We ran ωB97M-V//r2SCAN+rVV10 on the etch reaction NiF2(s) + HCOOH(g) → NiF(HCOO)(g) + HF(g) of crystalline NiF$_2$ (space group P42/mnm) (remark: only r2SCAN+rVV10 has a lab check's verdict) and found that its total reaction energy per atom removed is 3.17 eV. When the gas-phase reaction Rh(C5Me5)(CO)2 → Rh(CO)2 + C5Me5 is calculated with a collision-limit estimate on ωB97M(2)//PBE0-D3(BJ) (remark: not checked against measurements; far from the other functionals), the log10 of the upper limit to the high-pressure-limit rate constant (s⁻¹) at 200 °C is -24.6, the log10 of the upper limit to the high-pressure-limit rate constant (s⁻¹) at 300 °C is -16.8 and the log10 of the upper limit to the high-pressure-limit rate constant (s⁻¹) at 400 °C is -11.3. When the reaction Cu* + Cl* + HI(g) → CuI* + HCl(g) at a top Cu atom (originally bonded to 3 Cl) on (110) facet of CuCl (1.60 nm² cell) is calculated with r2SCAN+rVV10 (remark: not checked against measurements; the whole slab distorted, so it may not be the real surface), the reaction energy ΔE for taking up the ligand is -0.56 eV. We ran DD-r2SCAN on C on Si's site next to Hf on Si's site in β-Si3N4 (space group P63/m) (net spin 1 μB at charge +1 and 0 μB at charge 0, in a metastable form at charge +1) (remark: from an extrapolated curve; such barriers missed their lab check, and real ones can be far lower) and found that its classical activation energy for hole capture at charge 0, from the CC diagram is 0.00 eV and its Marcus-theory energy barrier to hole capture, initial charge 0 is 0.01 eV. We ran optB88-vdW//rev-vdW-DF2 on the reaction OCCH2CC(O)O* → CCH2CC(O)O* + O* on Ir(100) (remark: not checked against measurements) and found that its reaction energy with each species adsorbed separately is -0.05 eV. When an O dangling bond (backed by one Si) near the interface of SiO2 on the polar faces of 4H-SiC (3.3 Å into the amorphous SiO2 from interface 1, the Si face, (0001), of 4H-SiC against SiO2, total charge +1, reaction: among the atoms of O-H + H on an anion, a step that breaks Si-C, O-H and O-H and forms C-H and O-H) is calculated with hybrid DFT (HSE06) (remark: one path at one site in one model; a more direct path may be much lower; an end point may not be fully relaxed; more than one step, with one saddle converged; this method missed its lab check), the relative energy of the transition state, referenced to the neutral dangling bond, gas-phase H$_2$ and a 4H-SiC VBM hole is -3.04 eV. When the ligand transfer O* + COF2 → O-COF* + F*, which hands F to a top Al atom (originally bonded to 3 O) on bare amorphous Al$_2$O$_3$ surface (1.11 nm² cell) is calculated with transition-state theory on ωB97M-V//r2SCAN+rVV10 (remark: not checked against measurements; a higher saddle may lie on the way; one patch of a glass that a learned potential made; the saddle covers only a later part of the step), the lg(k/s⁻¹) at 150 °C, reactant already adsorbed is 8.1, the lg(k/s⁻¹) at 250 °C, reactant already adsorbed is 8.9 and the lg(k/s⁻¹) at 350 °C, reactant already adsorbed is 9.5. We ran r2SCAN molecular dynamics on the F primary knock-on atom (PKA) in aluminum fluoride (α-AlF3 structure, bonded to 2 Al, 176-atom cell at 0 K, kicked about 3° off [10-10], 49° from pointing at a bonded neighbour, on a line that passes 0.3 Å from the F atom 5.0 Å ahead) (remark: not checked against measurements; from the kinematics of one head-on collision with a free atom) and found that its lowest Xe ion impact energy that can deliver the threshold recoil for any residual damage is 64.3 eV and its electron beam energy threshold for any lasting displacement damage is 205 keV. When the band of the O-H stretch of weakly hydrogen-bonded OH bonded to three La (the lower in wavenumber of 2 such; one mode per cell) at the reacting site after the step O-H* + HfCl4 → O-HfCl3* + HCl on hydroxylated hexagonal La$_2$O$_3$(0001) surface with 10.0 OH/nm² (1.2 nm² cell) is calculated with DFT (PBEsol) (remark: not checked against measurements; one of several forms of this termination; the product may have lower forms), the per-cell infrared absorption intensity for light polarized normal to the surface is 38 km/mol. We ran LAK on r2SCAN geometries on an O atom (bonded to 3 Ga; 2.73 Å from the defect) at an O vacancy (charge 0; the missing O was bonded to 3 Ga; nearest metals Ga at 1.6 Å, Ga at 1.7 Å, Ga at 1.8 Å, Ga at 3.2 Å and Ga at 3.4 Å) in amorphous Ga2O3 (remark: such values missed their lab check; a learned potential made the glass) and found that its C_Q (e²qQ/h) of ¹⁷O is 5.21 MHz. When Ti on Hf's site next to Y on Hf's site in HfZrO4 (space group Pc) (polar orthorhombic phase, Hf and Zr in alternate (001) planes, charge 0, spin 1/2, about C1 symmetry, nucleus: Zr with 7 O at 2.03 to 2.29 Å, 2.27 Å from the atom with the most spin) is calculated with hybrid DFT (HSE06) (remark: hardly checked against measurements for such a metal; a lower, rearranged state exists; the isotropic part is numerically unsure by about 3 MHz; the isotropic part lacks core polarization), the smallest-magnitude principal value of the ⁹¹Zr hyperfine tensor is 4.25 MHz, the zirconium-91 principal hyperfine coupling (intermediate in magnitude) is 5.61 MHz and the largest-magnitude principal value of the ⁹¹Zr hyperfine tensor is 5.93 MHz. When hafnium diffusion via vacancies in hexagonal molybdenum monocarbide (space group P-6m2, hexagonal) (on Mo's site, paired with a vacancy of Mo, rich limits set by the pure elements or spontaneous vacancies, ignoring other compounds) is calculated with DFT (r2SCAN) (remark: this method missed its lab check; diffusion in real samples may be far faster), the activation energy of diffusion with equilibrium vacancies, Mo-rich is 8.54 eV and the activation energy of diffusion with equilibrium vacancies, C-rich is 8.11 eV. We ran ωB97M-V/SMD//B3LYP-D4 on the aqueous cleavage of the Si-O bond of Si(OH)2F-OSi(OH)3 (a cluster model of SiO2) by water (helped by HF) (3 further explicit waters, etchant at 1 mol/L, associative path) (remark: this method missed its lab check) and found that its relative electronic energy of TS1 (Si–O formation and H transfer, separated reactants set to zero) is -22.4 kJ/mol, its electronic energy of INT1 (adduct) relative to the isolated reactants is -38.2 kJ/mol, its second-step (H transfer) transition-state electronic energy relative to the reactants at infinite separation is -18.1 kJ/mol, its relative electronic energy of the second intermediate (adduct, separated reactants set to zero) is -27.9 kJ/mol and its electronic energy of TS3 (Si-O bond cleavage) relative to the separated reactants is -19.7 kJ/mol. When an unbroken Si-O bond near the interface between amorphous SiO$_2$ and β-Ga$_2$O$_3$(-201) (1.7 Å into the amorphous SiO2 from interface 1, total charge 0, reaction: Si-O + H2 → Si-H + H-O) is calculated with r2SCAN+rVV10 (remark: one path at one site in one model; the bonds that change differ from those named; an end point may not be fully relaxed; the reactants have a lower arrangement; not checked against measurements), the ΔE = E$_{final}$ − E$_{initial}$ is -0.38 eV. We ran LAK on r2SCAN geometries on an O atom (bonded to 1 In, 1 Ga and 1 Zn; 2.74 Å from the defect) at interstitial H (charge -1; as H on metal; nearest metals Zn at 1.7 Å, Zn at 1.7 Å, Ga at 2.6 Å, Ga at 3.1 Å and In at 3.3 Å) in amorphous In-Ga-Zn oxide (In:Ga:Zn = 1:4:1) (remark: such values missed their lab check; a learned potential made the glass; usually not the lowest form at this charge) and found that its C_Q (e²qQ/h) of ¹⁷O is 5.01 MHz. When the carbon-tantalum pair (C$_{\mathrm{O}}$–Ta$_{\mathrm{Hf}}$) in monoclinic hafnium oxide (space group P2$_1$/c, monoclinic) (charge +3, on the O site with 3 Hf at 2.04 to 2.14 Å) is calculated with DFT (r2SCAN), the Hf Bader charge (one atom, 3.1 Å from the defect center) is 2.65 e, the Hf Bader charge (one atom, 3.2 Å from the defect center) is 2.63 e, the Hf Bader charge (one atom, 3.3 Å from the defect center) is 2.60 e, the O Bader charge (one atom, 3.4 Å from the defect center) is -1.32 e, the O Bader charge (one atom, 3.8 Å from the defect center) is -1.29 e and the O Bader charge (one atom, 3.9 Å from the defect center) is -1.35 e.